With r2SCAN+rVV10 with HSE06 band edges, we obtain for a film of zinc-blende aluminum antimonide (110) on tetragonal barium calcium tungstate (112) a band offset VBM(AlSb) − VBM(Ba2CaWO6) of 3.42 eV and a band offset CBM(AlSb) − CBM(Ba2CaWO6) of 0.73 eV.

Calculations on gold (111)/nickel monosilicide (011) with r2SCAN+rVV10 yield a W_sep of 2.49 J/m^2, an effective work of adhesion min(W_sep, 2γ_metal) of 2.45 J/m^2, a wetting angle of 0 degrees and an interface spacing of 1.86 Å.

Calculations on 1L-tin diselenide/1L-indium monoselenide with HSE06 with r2SCAN's spin-orbit shift yield a computed band gap Eg of InSe of 2.388 eV and a computed band gap Eg of SnSe2 of 1.452 eV.

With r2SCAN with HSE06 band edges, we obtain for the interface between NbRu and a-SiO2 (remark: a learned potential made the glass; doubtful) a Schottky barrier Φp of 5.119 eV.